First-principles data

Crystal  Case  Theory  Remark  Result
gas-phase ligand exchange between SiH2(CH3)2 and BH3 to form SiH3CH3 and BH2CH3  -  transition-state theory with Eckart tunneling on r2SCAN-D4//ωB97X-D3(BJ)  not checked against measurements  log10 of the rate constant in cm³ molecule⁻¹ s⁻¹ (100 °C, high-pressure limit) -19.2; log10 of the rate constant in cm³ molecule⁻¹ s⁻¹ (200 °C, high-pressure limit) -18.0; log10 of the rate constant in cm³ molecule⁻¹ s⁻¹ (300 °C, high-pressure limit) -17.2; log10 of the rate constant in cm³ molecule⁻¹ s⁻¹ (400 °C, high-pressure limit) -16.6
vapor-phase oxidative addition (OA) step RhH(PF3)3 + CH4 → RhH2(CH3)(PF3)3  -  transition-state theory with Eckart tunneling on PW6B95-D3(BJ)//ωB97X-D3(BJ)  the same calculation in ωB97M-V missed its lab check on rates; may be far slower at low pressure  log10 of the rate constant in cm³ molecule⁻¹ s⁻¹ (100 °C, high-pressure limit) -27.0; log10 of the rate constant in cm³ molecule⁻¹ s⁻¹ (200 °C, high-pressure limit) -24.0; log10 of the rate constant in cm³ molecule⁻¹ s⁻¹ (300 °C, high-pressure limit) -22.0; log10 of the rate constant in cm³ molecule⁻¹ s⁻¹ (400 °C, high-pressure limit) -20.6
the gas-phase protolysis Ga(CH3)3 + CH3SH → Ga(CH3S)(CH3)2 + CH4  -  transition-state theory with Eckart tunneling on ωB97M-V//ωB97X-D3(BJ)  this method missed its lab check on rates  log10 of the rate constant in cm³ molecule⁻¹ s⁻¹ (100 °C, high-pressure limit) -20.9; log10 of the rate constant in cm³ molecule⁻¹ s⁻¹ (200 °C, high-pressure limit) -19.5; log10 of the rate constant in cm³ molecule⁻¹ s⁻¹ (300 °C, high-pressure limit) -18.6; log10 of the rate constant in cm³ molecule⁻¹ s⁻¹ (400 °C, high-pressure limit) -17.8
gas-phase oxidative addition WCp2 + SiH2Cl2 → WH(SiHCl2)Cp2  -  transition-state theory with Eckart tunneling on PBE0-D3(BJ)//ωB97X-D3(BJ)  the same calculation in ωB97M-V missed its lab check on rates; part of the path wasn't followed, so the barrier may be higher; needs a change of spin, so may be far slower; overstated, as the saddle lies below the reactants; may be far slower at low pressure; strong spin-orbit coupling is left out  log10 of the rate constant in cm³ molecule⁻¹ s⁻¹ (100 °C, triplet path, high-pressure limit) -13.4; log10 of the rate constant in cm³ molecule⁻¹ s⁻¹ (200 °C, triplet path, high-pressure limit) -13.7; log10 of the rate constant in cm³ molecule⁻¹ s⁻¹ (300 °C, triplet path, high-pressure limit) -13.9; log10 of the rate constant in cm³ molecule⁻¹ s⁻¹ (400 °C, triplet path, high-pressure limit) -14.0
gas-phase proton-transfer reaction Ta(CH3O)3Cl2 + CH3OH → Ta(CH3O)4Cl + HCl  -  transition-state theory with Eckart tunneling on PBE0-D3(BJ)//ωB97X-D3(BJ)  the same calculation in ωB97M-V missed its lab check on rates; overstated, as the saddle lies below the reactants  log10 of the rate constant in cm³ molecule⁻¹ s⁻¹ (100 °C, high-pressure limit) -14.3; log10 of the rate constant in cm³ molecule⁻¹ s⁻¹ (200 °C, high-pressure limit) -14.4; log10 of the rate constant in cm³ molecule⁻¹ s⁻¹ (300 °C, high-pressure limit) -14.4; log10 of the rate constant in cm³ molecule⁻¹ s⁻¹ (400 °C, high-pressure limit) -14.4
the gas-phase ligand exchange Cu(dmap)2 + SiH2Cl2 → CuH(dmap) + SiHCl2OCH(CH2N(CH3)2)(CH3)  dmap: 1-dimethylamino-2-propoxide  transition-state theory with Eckart tunneling on PBE0-D3(BJ)//ωB97X-D3(BJ)  not checked against measurements; overstated, as the saddle lies below the reactants  log10 of the rate constant in cm³ molecule⁻¹ s⁻¹ (100 °C, high-pressure limit) -11.5; log10 of the rate constant in cm³ molecule⁻¹ s⁻¹ (200 °C, high-pressure limit) -12.5; log10 of the rate constant in cm³ molecule⁻¹ s⁻¹ (300 °C, high-pressure limit) -13.2; log10 of the rate constant in cm³ molecule⁻¹ s⁻¹ (400 °C, high-pressure limit) -13.7
gas-phase proton-transfer reaction SiBr3F + HF → SiBr2F2 + HBr  -  transition-state theory with Eckart tunneling on PW6B95-D3(BJ)//ωB97X-D3(BJ)  the same calculation in ωB97M-V missed its lab check on rates  log10 of the rate constant in cm³ molecule⁻¹ s⁻¹ (100 °C, high-pressure limit) -28.4; log10 of the rate constant in cm³ molecule⁻¹ s⁻¹ (200 °C, high-pressure limit) -25.2; log10 of the rate constant in cm³ molecule⁻¹ s⁻¹ (300 °C, high-pressure limit) -23.1; log10 of the rate constant in cm³ molecule⁻¹ s⁻¹ (400 °C, high-pressure limit) -21.6
the gas-phase ligand exchange ZrCl4 + SiF4 → ZrCl3F + SiClF3  -  transition-state theory with Eckart tunneling on PBE0-D3(BJ)//ωB97X-D3(BJ)  not checked against measurements; part of the path wasn't followed, so the barrier may be higher  log10 of the rate constant in cm³ molecule⁻¹ s⁻¹ (100 °C, high-pressure limit) -23.8; log10 of the rate constant in cm³ molecule⁻¹ s⁻¹ (200 °C, high-pressure limit) -21.7; log10 of the rate constant in cm³ molecule⁻¹ s⁻¹ (300 °C, high-pressure limit) -20.3; log10 of the rate constant in cm³ molecule⁻¹ s⁻¹ (400 °C, high-pressure limit) -19.3
SnCl4 + CH3CH(CH3)OH → Sn(CH3CH(CH3)O)Cl3 + HCl (protonolysis, gas phase)  -  transition-state theory with Eckart tunneling on PBE0-D3(BJ)//ωB97X-D3(BJ)  the same calculation in ωB97M-V missed its lab check on rates  log10 of the rate constant in cm³ molecule⁻¹ s⁻¹ (100 °C, high-pressure limit) -20.1; log10 of the rate constant in cm³ molecule⁻¹ s⁻¹ (200 °C, high-pressure limit) -19.1; log10 of the rate constant in cm³ molecule⁻¹ s⁻¹ (300 °C, high-pressure limit) -18.3; log10 of the rate constant in cm³ molecule⁻¹ s⁻¹ (400 °C, high-pressure limit) -17.8
gas-phase proton-transfer reaction ReCl5 + N2H4 → Re(NH2NH)Cl4 + HCl  -  transition-state theory with Eckart tunneling on CCSD(T)//ωB97X-D3(BJ)  the same calculation in ωB97M-V missed its lab check on rates; overstated, as the saddle lies below the reactants; strong spin-orbit coupling is left out; its basis overbinds saddles with such heavy atoms, so the barrier is probably too low  log10 of the rate constant in cm³ molecule⁻¹ s⁻¹ (100 °C, high-pressure limit) -9.4; log10 of the rate constant in cm³ molecule⁻¹ s⁻¹ (200 °C, high-pressure limit) -9.5; log10 of the rate constant in cm³ molecule⁻¹ s⁻¹ (300 °C, high-pressure limit) -9.9; log10 of the rate constant in cm³ molecule⁻¹ s⁻¹ (400 °C, high-pressure limit) -10.5
gas-phase formation of MoO(SiCl3)F3 and HF from MoOF4 and SiHCl3 by silylation  -  transition-state theory with Eckart tunneling on r2SCAN-D4//ωB97X-D3(BJ) (ωB97X-V for some structures)  not checked against measurements  log10 of the rate constant in cm³ molecule⁻¹ s⁻¹ (100 °C, high-pressure limit) -40.1; log10 of the rate constant in cm³ molecule⁻¹ s⁻¹ (200 °C, high-pressure limit) -34.8; log10 of the rate constant in cm³ molecule⁻¹ s⁻¹ (300 °C, high-pressure limit) -31.3; log10 of the rate constant in cm³ molecule⁻¹ s⁻¹ (400 °C, high-pressure limit) -28.7
gas-phase proton-transfer reaction VCl4 + HI → VCl3I + HCl  -  transition-state theory with Eckart tunneling on PW6B95-D3(BJ)//ωB97X-D3(BJ)  the same calculation in ωB97M-V missed its lab check on rates  log10 of the rate constant in cm³ molecule⁻¹ s⁻¹ (100 °C, high-pressure limit) -21.5; log10 of the rate constant in cm³ molecule⁻¹ s⁻¹ (200 °C, high-pressure limit) -19.7; log10 of the rate constant in cm³ molecule⁻¹ s⁻¹ (300 °C, high-pressure limit) -18.4; log10 of the rate constant in cm³ molecule⁻¹ s⁻¹ (400 °C, high-pressure limit) -17.5